Simulation summary

formula  space group  functional  elastic constant C44 [GPa]  Poisson's ratio (Hill average)  longitudinal speed of sound in a polycrystal [km/s]  transverse speed of sound in a polycrystal [km/s]  elastic Debye temperature [K]
Zr2TiSi2  P4/mbm  PET-OMAD-S (machine-learned potential)  99.24  0.268  6.367  3.586  459.8